Simulation summary

| Crystal | Case | Method | Remark | Result |
|---|---|---|---|---|
| α-cristobalite SiO2(101) with 4.9 single silanols per nm² | band of the antisymmetric N-H stretch of NH2 bonded to Hf and N (one mode per cell) at the reacting site after the step O-HfCl3* + N2H4 → O-HfCl2(NHNH2)* + HCl (earlier: HfCl4 binds at O-H and loses Cl as HCl), 1.6 nm² cell | PBEsol | the product may have lower forms | d$_{avg}$ of the bonds involved in the stretching mode 1.026 Å |
| clean Si(001)-2×1 | band of the symmetric C-H stretch of CH3 bonded to Si (one mode per cell) at the reacting site after the step SiH3CH3(g) → SiH2CH3* + H* (at the two atoms of one dimer (bare Si and bare Ge)), 2.4 nm² cell | rev-vdW-DF2 | the product may have lower forms | d$_{avg}$ of the bonds involved in the stretching mode 1.103 Å |
| β-Si3N4(0001) with 6.0 NH2 and 6.0 NH per nm² | band of the antisymmetric N-C stretch of CH3 bonded to N (mixed with the skeletal bend at Hf bonded to five N; rock of CH3 bonded to N; 2 modes per cell) at the reacting site after the step N-H* + Hf(NMe2)4 → N-Hf(NMe2)3* + HNMe2, 1.5 nm² cell | r2SCAN+rVV10 | the product may have lower forms | d$_{avg}$ of the bonds involved in the stretching mode 1.447 Å; bond-projected interatomic force constant in Cartesian coordinates 20.2 eV/Å²; band composition (share of the assigned motion) 57 % |